Calculated properties

HgCd4Se2Te3 in R3m; PET-OMat-S (machine-learned potential); formation enthalpy -0.44 eV atom⁻¹
ZnLiRbO2 in I-4m2; DFT-PBEsol; formation enthalpy -1.55 eV atom⁻¹
NiRb2Cl5 in I4mm; vdW-DF2 (remark: doubtful: it includes the strain energy of another functional's geometry); formation enthalpy -1.52 eV atom⁻¹
Al3Co3Ru3ZrHf2 in Imm2; r2SCAN+rVV10; formation enthalpy -0.66 eV atom⁻¹
Cr2Y2C3 in C2/m; rMS-RPBEl (remark: doubtful: it includes the strain energy of another functional's geometry); formation enthalpy -0.28 eV atom⁻¹
AlGa2P2Sb in Imm2; hybrid DFT (HSE06); formation enthalpy -0.42 eV atom⁻¹
TaPt in Pmma; SevenNet-0 (machine-learned potential); formation enthalpy -0.65 eV atom⁻¹
Ga2Au6Ag2Sb in Cm; DFT-PBEsol; formation enthalpy -0.07 eV atom⁻¹
1T-TiS2 in P-3m1, sheet, 1 layer; r2SCAN+D3(BJ); formation enthalpy -1.49 eV atom⁻¹
Ta4Se3S5 in Cm; rVV10; formation enthalpy -0.98 eV atom⁻¹
FeHf4 in I4/m; hybrid DFT (HSE06) (remark: doubtful: it includes the strain energy of another functional's geometry); formation enthalpy 0.10 eV atom⁻¹
Zr3Ti3GaBiSb in P-6; AM05 (remark: doubtful: it includes the strain energy of another functional's geometry); formation enthalpy -0.57 eV atom⁻¹